Simulation summary

Within r²SCAN, La2Au4Ga3Sn intermetallic [P-4m2, no. 115] is found to have a Sn 5p projected DOS at the Fermi level (states/eV per Sn atom) of 0.31. Within r²SCAN, Sc2AgSn3 intermetallic [C2/c, no. 15] is found to have a Sc 3d projected DOS at the Fermi level (states/eV per Sc atom) of 0.78, an Ag 4d projected DOS at the Fermi level (states/eV per Ag atom) of 0.097, a Sn 5s projected DOS at the Fermi level (states/eV per Sn atom) of 0.052 and a Sn 5p projected DOS at the Fermi level (states/eV per Sn atom) of 0.37. Sc3S4 (scandium sulfide) [C2/m, no. 12] was studied in r²SCAN, where its Sc 3d projected DOS at the Fermi level (states/eV per Sc atom) equals 0.78 and its S 3p projected DOS at the Fermi level (states/eV per S atom) equals 0.048. V3Cr2Fe intermetallic [P4/mmm, no. 123] was studied in r²SCAN, where its V 3d projected DOS at the Fermi level (states/eV per V atom) equals 0.43, its Cr 3d projected DOS at the Fermi level (states/eV per Cr atom) equals 0.29 and its Fe 3d projected DOS at the Fermi level (states/eV per Fe atom) equals 0.21. Sc5CoIn4 intermetallic [P4/mmm, no. 123] was studied in r²SCAN, where its Sc 3d projected DOS at the Fermi level (states/eV per Sc atom) equals 0.60, its Co 3d projected DOS at the Fermi level (states/eV per Co atom) equals 0.14, its In 5s projected DOS at the Fermi level (states/eV per In atom) equals 0.023 and its In 5p projected DOS at the Fermi level (states/eV per In atom) equals 0.20. MgNbIr2 intermetallic [P4/mmm, no. 123] was studied in r²SCAN, where its Nb 4d projected DOS at the Fermi level (states/eV per Nb atom) equals 1.20 and its Ir 5d projected DOS at the Fermi level (states/eV per Ir atom) equals 0.49. Within r²SCAN, HfTiCu2Sn4 [P4mm] is found to have a Hf 5d projected DOS at the Fermi level (states/eV per Hf atom) of 0.98, a Ti 3d projected DOS at the Fermi level (states/eV per Ti atom) of 1.70, a Cu 3d projected DOS at the Fermi level (states/eV per Cu atom) of 0.12, a Sn 5s projected DOS at the Fermi level (states/eV per Sn atom) of 0.036 and a Sn 5p projected DOS at the Fermi level (states/eV per Sn atom) of 0.27. Mg3Ga7 intermetallic [C2/m, no. 12] was studied in r²SCAN, where its Ga 4s projected DOS at the Fermi level (states/eV per Ga atom) equals 0.11 and its Ga 4p projected DOS at the Fermi level (states/eV per Ga atom) equals 0.30.